DFT results

compound & symmetry & system & theory & remark & result \\
\hline
4H-carborundum & - & phosphorus incorporated on the carbon sublattice paired with interstitial carbon, on the hexagonal site of C, net spin 0 μB at charge +1 and 1 μB at charge 0 & HSE06 & may be a broken-symmetry spin state; it has rearranged away from the named sites; such values missed their lab check & full width at half maximum of the emission band at 0 K for hole capture at charge 0 0.33 eV \\
beta-gallium sesquioxide & No. 12 & zinc incorporated on the gallium sublattice paired with hydrogen in an interstitial position, charge +1, spin 1/2, on the Ga site with 4 O at a mean 1.84 Å, about C1 symmetry, nucleus: Zn with 4 O at 1.84 to 2.04 Å, part of the defect, 2.01 Å from the atom with the most spin & HSE06 & the isotropic part lacks core polarization & isotropic part of the zinc-67 hyperfine coupling -12.8 MHz; Zn-67 anisotropic HFCC A_dip (A∥ = A_iso + 2A_dip) -1.32 MHz \\
amorphous InZnO_x (In/Zn = 1/1) & - & O atom (bonded to 1 In and 3 Zn; 2.80 Å from the defect) at an O vacancy holding one H (charge -1; as H on metal; the missing O was bonded to 1 In and 3 Zn; nearest metals Zn at 2.2 Å, Zn at 2.2 Å, Zn at 2.2 Å, In at 2.3 Å and Zn at 2.7 Å) & r2SCAN & not checked against measurements; a learned potential made the glass; it may ionize in a larger cell; metals trap two of the electrons, and in HSE06 such forms are almost never as stable as charge +1; without the cell's charged background, about 0.2 eV higher per unit of positive charge; with the core hole its sign may differ & O 1s binding energy shift in the initial-state approximation, relative to the O mean in the pristine film 0.24 eV; change in the atom's initial-state O 1s binding energy on introducing the defect 0.06 eV \\
RuCl2(CO)3(ads) on RuAl(110) with Al/Ru termination & - & - & RPBE//rev-vdW-DF2 & the same calculation in rev-vdW-DF2 missed its lab check & binding energy to the surface (negative if bound) -2.70 eV; formation energy relative to Ru(s), CH4(g), H2O(g), HCl(g) and H2(g) 3.40 eV \\
C2H5-precovered Ru(10-15) (5.9 C2H5 per nm²) with adsorbed CH2OH & - & 1.35 nm² cell & rev-vdW-DF2 & this method missed its lab check on clean surfaces; the layer rearranges into a higher form than its reference, and a lower one may exist; the layer has a lower arrangement that the search missed; the search may have missed a lower arrangement of the layer & formation energy E_f with respect to gaseous CH4, H2O and H2 1.25 eV; change in adsorbate binding energy from the clean surface (positive = weakened, negative = strengthened) 0.89 eV \\
elementary step Ru(CO)4* → Ru(CO)3* + CO* on Ru/Si-terminated RuSi(110) in the CsCl structure, precovered with 14.4 Si nm⁻² & - & 0.97 nm² cell & rev-vdW-DF2 & this method missed its lab check on clean surfaces' barriers; the clean surface's value is doubtful & TS energy shift, covered minus clean surface, gas-referenced 1.23 eV \\
amorphous InGaO_x (In/Ga = 1/5) & - & Ga atom (with a share of the trapped electrons; neighbours O at 1.93, 1.97 and 2.00 Å; nearest metal Ga at 3.08 Å; 2.16 Å from the defect) at interstitial H (charge -1; as a hydroxyl; nearest metals Ga at 2.2 Å, Ga at 2.3 Å, In at 2.7 Å, Ga at 3.3 Å and Ga at 3.6 Å) & r2SCAN ΔSCF & not checked against measurements; a learned potential made the glass; the structure isn't a minimum in HSE06; it may ionize in a larger cell; metals trap two of the electrons, and in HSE06 such forms are almost never as stable as charge +1; without the cell's charged background, about 0.2 eV higher per unit of positive charge & core-electron binding energy shift ΔCEBE of Ga 2p from the Ga mean in the defect-free film -1.44 eV \\
surface-hydroxylated m-HfO2(001) (7.6 OH_br/nm²) & - & B atom (bonded to 3 F, and to O of the surface) of intact adsorbed BF3, coverage 0.95 per nm² & r2SCAN ΔSCF on r2SCAN+rVV10 geometries & not checked against measurements & B 1s CLS relative to B coordinated to 3 F in an isolated BF3 molecule -3.63 eV; B 1s BE shift, initial-state part (reference: B bonded to 3 F in gas-phase BF3) -1.11 eV; final-state term of ΔBE(B 1s) vs. gas-phase BF3 (reference B bonded to 3 F) -2.52 eV \\
bilayer of SnSSe (Se-Sn-S from the bottom) on SnSSe (S-Sn-Se from the bottom) in AbC AbC stacking & - & sites lettered from the bottom, anions in capitals & r2SCAN+rVV10 & not checked against measurements & perpendicular distance between facing atomic planes of neighbouring layers 3.189 Å; in-plane rigid-layer mode frequency 16.4 1/cm; interlayer breathing mode of rigid layers 28.2 1/cm \\
TS3 of aqueous Si-N bond cleavage in Si(NH2)3-NH2 (a silicon nitride cluster model) by F⁻ & - & 1 further explicit water, etchant at 1 mol/L, associative path; at this point: Si-N breaks & ωB97M-V/SMD//B3LYP-D4 & - & Wiberg bond index of the Si–N bond to the leaving group 0.15; IAO charge on the central Si atom 1.81 e; partial charge on the leaving nitrogen from intrinsic atomic orbital analysis -0.85 e \\
rock salt lead monoselenide & No. 225 & bromine incorporated on the selenium sublattice & DD-RSH-CAM + a hydrogenic model with r2SCAN's band mass & spin-orbit coupling matters here, and is left out; this method missed its lab check & ε(+1/0) − E_v 0.54 eV; E_c − ε(+1/0) 0.00 eV \\
Cu(100) (clean surface) & - & O atom (bonded to C, and to Cu of the surface) of intact adsorbed acetic acid, coverage 0.99 per nm² & RPBE ΔSCF on r2SCAN+rVV10 geometries & not checked against measurements & O 1s BE shift (after adding the work function of the surface without adsorbates, reference: O attached to C in AcOH vapor) -1.51 eV \\
antipolar Pbca HfO2 (001) slab in vacuum (6 cation layers) & - & indexed on a 10.0 × 5.2 × 5.0 Å cell, bare, doped with 1 La for Hf and 1 interstitial H per 52 Å² cell, dopants in the outermost cation layer & r2SCAN on r2SCAN+rVV10 geometries & the same calculation in r2SCAN+rVV10 missed its lab check; includes a rearrangement of a face with the dopants in the middle & relative energy of La at this site vs. the film center (negative if more stable here) -2.802 eV per La \\
a-InGaZnO (In:Ga:Zn = 2:3:1) & - & O atom (neighbours Ga at 1.85 Å (which has 3 O), Ga at 1.92 Å (5 O), In at 2.30 Å (5 O); 2.5 Å from the defect) at an O vacancy with one H 2.3 Å away (charge 0; as H on metal; the missing O was bonded to 2 In and 1 Ga; the metals nearest to the vacant site are Ga at 1.7 Å, In at 1.8 Å, In at 2.5 Å, Ga at 2.9 Å and Zn at 3.1 Å) & r2SCAN & not checked against measurements; a learned potential made the glass; this form is never the stable one in HSE06 & A_iso(¹⁷O) -40.4 MHz; ¹⁷O HFC tensor principal value of least magnitude -33.6 MHz; ¹⁷O hyperfine principal value (intermediate in magnitude) -33.9 MHz; principal ¹⁷O HFCC (largest in magnitude) -53.6 MHz \\
cubic Mo3Si (trimolybdenum silicide) & No. 223 & tantalum incorporated on the silicon sublattice, rich limits set by the pure elements or spontaneous vacancies, ignoring other compounds & PBEsol on r2SCAN geometries & not checked against measurements & defect formation energy of dissolved Ta, Mo-rich chemical potentials, bulk Ta reference 0.69 eV; defect formation energy of dissolved Ta, Si-rich chemical potentials, bulk Ta reference 2.17 eV \\
rhombohedral ZnInGaO4 (IGZO) & No. 160 & strontium incorporated on the gallium sublattice & DD-RSH-CAM & the carriers may be the host's own; a charge may not be stable; the host's gap may be too wide; this method missed its lab check & ε(+1/0) − E_v 1.37 eV; E_c − ε(+1/0) 3.12 eV \\